Simulation summary

Within DFT (PBEsol), BaIrPdO6 in P312 is found to have a heat of formation of -1.2 eV per atom.
Within DFT (PBEsol), NbTi<sub>3</sub> in I4/mmm, No. 139 is found to have a heat of formation of 0.1 eV per atom.
Y<sub>2</sub>GeC in R-3m, No. 166 was studied in rMS-RPBEl (remark: doubtful: it includes the strain energy of another functional's geometry), where its heat of formation equals -0.5 eV per atom.
Within DFT (r2SCAN), Zn<sub>2</sub>AuCu in P4/mmm, No. 123 is found to have a heat of formation of -0.2 eV per atom.